Calculated properties

Task: estimate the r2SCAN+rVV10 result for the reaction N-H* + Ru(EtCp)2 → N-Ru(EtCp)* + EtCpH (Ru(EtCp)2 = bis(ethylcyclopentadienyl)ruthenium) at a full inhibitor layer of 1,2,4-triazole (bound by triazole + NH2* → C2H2N3* + NH3; 3.4 per nm²), less one molecule per cell, on amorphous Si3N4 with 4.3 NH2 and 4.3 NH per nm² (1.16 nm² cell) (remark: one patch of a glass that a learned potential made; the slab has a lower form).
Answer: reacting H-C distance at the transition state 1.31 Å, reacting Ru-N distance at the transition state 2.25 Å, reacting N-H distance at the transition state 1.37 Å, reacting Ru-C distance at the transition state (shortest of 5) 2.17 Å and reacting Ru-C distance at the transition state (longest of 5) 3.00 Å

Task: estimate the GGA-PBEsol result for ZB AlN containing 4.17% magnesium and 4.17% silicon (cation basis) (stress-free, one quasi-random Al44Mg2Si2N48 cell) (remark: not checked against measurements).
Answer: energy relative to the wurtzite phase 52.0 meV per formula unit

Q: What does PBEsol ΔSCF on r2SCAN+rVV10 geometries give for a C atom (bonded to 2 O and C, and to Al of the surface) of intact adsorbed acetic acid on bare Al(111) (coverage 0.91 per nm²) (remark: not checked against measurements)?
A: The core-level C 1s binding-energy shift (relative to C bonded to 2 O and C in gaseous AcOH, after adding the adsorbate-free surface's work function) is -4.43 eV.

Q: What does r2SCAN-D4//ωB97X-D3(BJ) give for the gas-phase dissociative electron attachment e⁻ + HfCl3(OEt) → HfCl2(OEt) + Cl⁻ (remark: not checked against measurements)?
A: The thermochemical threshold energy at 0 K is 1.72 eV.

Q: What does transition-state theory on HSE06-D3(BJ)//r2SCAN+rVV10 give for the reaction Mo(CO)6 → Mo(CO)5* + CO at a full inhibitor layer of butyl(dimethylamino)dimethylsilane (bound by SiMe2(nBu)(NMe2) + H* → SiC6H15* + C2H7N; 2.1 per nm²) on amorphous SiO₂ with 4.1×10¹⁴ OH/cm² (1.45 nm² cell, gas at 10 Pa) (remark: not checked against measurements; one patch of a glass that a learned potential made; the slab has a lower form; with estimated vibrations)?
A: The log10 of the net rate per site in s⁻¹, ignoring competing reactions (150 °C) is -15.3, the log10 of the net rate per site in s⁻¹, ignoring competing reactions (250 °C) is -12.5 and the log10 of the net rate per site in s⁻¹, ignoring competing reactions (350 °C) is -10.5.

Q: What does detailed balance with unit sticking on rev-vdW-DF2 give for Zn(C₂H₅)F on Ru(0001) (remark: this method missed its lab check on binding energies)?
A: The log10 of the desorption rate constant in s⁻¹ (200 °C) is 0.9, the log10 of the desorption rate constant in s⁻¹ (300 °C) is 3.5 and the log10 of the desorption rate constant in s⁻¹ (400 °C) is 5.3.

Q: What does r2SCAN on r2SCAN+rVV10 geometries give for a surface O atom (bonded to H and 2 Al; donating an H bond to O; 2.5 Å below the adsorbate-free surface's top heavy atom) beside reacted SiCl2 (turned into Cl2HOSi (with OH from the slab, on Al)) on amorphous Al2O3 with 7.2 OH per nm² (coverage 0.90 per nm²) (remark: one small patch, and a learned potential made the glass; the surface is metastable, as it has a lower form; other products may be lower)?
A: The Bader charge of O (ground state) is -1.56 e and the Bader charge of O (with the core hole, counting its charge) is -0.91 e.

Task: estimate the r2SCAN with a full core hole result for an O atom (neighbours Ga at 1.83 Å (which has 4 O), Ga at 1.85 Å (4 O), In at 2.32 Å (6 O)) in amorphous oxide with a metal composition of In:Ga:Zn = 1:2:1 (defect-free, quenched sample 4, 1 eV broadening, energy scale calibrated to ZnO's measured peak) (remark: not checked against measurements; a learned potential made the glass).
Answer: peak cross-section of the O K-edge absorption (1st of 3 peaks) 1.11 Mb, peak cross-section of the O K-edge absorption (2nd of 3 peaks) 1.01 Mb and peak cross-section of the O K-edge absorption (3rd of 3 peaks) 0.48 Mb

Q: What does DD-r2SCAN give for the point defect Mn_{B} in cubic boron nitride (in its lowest form at each charge) (remark: not checked against measurements)?
A: The isotropic principal value of the elastic dipole (positive if it expands the crystal) (charge -1, Fermi level at the valence band top) is 30.4 eV.

Task: estimate the rev-vdW-DF2 result for Si in place of one Co atom 3.0 Å below the Co/Si-terminated CoSi(100) surface (remark: this method missed its lab check on pure metals; metastable, as a structure with a displaced host atom lies lower).
Answer: segregation energy (from the like site 4.3 Å deep, negative if this site is favored) -0.52 eV

Task: estimate the DFT-LDA result for Mg-substituted polar orthorhombic HfO₂ with Mg on 6.25% of cation sites and 3.12% of the O sites vacant to compensate it (stress-free, one quasi-random Hf30Mg2O62 cell, single domain, axis 1 the long one and 3 along the polarization as counted from fluorite) (remark: not checked against measurements).
Answer: piezoelectric constant e33 -0.93 C/m², piezoelectric constant e31 -0.57 C/m², piezoelectric constant e32 -1.02 C/m², piezoelectric constant e15 0.05 C/m² and piezoelectric constant e24 0.72 C/m²

Task: estimate the HSE06 (partly with r2SCAN force constants) + T-matrix and Boltzmann transport result for the point defect P_{Zn} in wurtzite zinc oxide (charge +3, no free-carrier scattering, 1e20 defects/cm³) (remark: the same calculation in r2SCAN missed its lab check on dopants that give free carriers; the defect's scattering is probably a little low; the longest shear waves are probably too slow).
Answer: mean phonon-defect scattering rate (0.5 THz) 0.097 ns⁻¹ and mean phonon-defect scattering rate (1 THz) 1.5 ns⁻¹

Q: What does RPBE on r2SCAN+rVV10 geometries give for one Li atom on a substrate-free GaSe single layer with an isolated Se vacancy in the uppermost Se plane (remark: the same calculation in r2SCAN+rVV10 missed its lab check)?
A: The energy relative to the free atom (at the transition state for passing through) is -0.75 eV and the energy relative to an adatom on the pristine sheet (at the transition state for passing through) is 0.14 eV.

Task: estimate the scalar-relativistic ωB97M-V result for the boron–palladium neutral-atom pair in isolation (lowest electronic state found, relative to the separate atoms) (remark: not checked against measurements).
Answer: interaction energy (0.4 Å apart) 902.1 eV, interaction energy (0.45 Å apart) 653.8 eV, interaction energy (0.5 Å apart) 486.5 eV, interaction energy (0.6 Å apart) 282.5 eV, interaction energy (0.7 Å apart) 164.7 eV and interaction energy (0.8 Å apart) 92.83 eV

Q: What does HISS give for near-interfacial V_O defect with one N atom added, a-SiO₂ on a-InGaZnO₄ (6.4 Å into the amorphous InGaZnO4 from interface 1) (remark: one site in one model; a nearby site is lower; a lower state of another sort isn't counted; a lower structure may be missing; includes a wider rearrangement of the stack; an unsure charge correction; not checked against measurements)?
A: The passivation reaction energy (negative if exothermic) exchanging atoms with N2 molecules (Fermi level at mid-gap of amorphous InGaZnO4) is -0.66 eV and the passivation reaction energy (negative if exothermic) from NH3, releasing 3/2 H2 (Fermi level at mid-gap of amorphous InGaZnO4) is 0.56 eV.

Q: What does r2SCAN-D4//ωB97X-D3(BJ) give for the gas-phase dissociative electron attachment e⁻ + i-C3F7OCH3 → CF3CF(O)CF3⁻ + CH3 (parent molecule: heptafluoroisopropyl methyl ether) (remark: not checked against measurements)?
A: The thermochemical threshold energy at 0 K is -0.83 eV.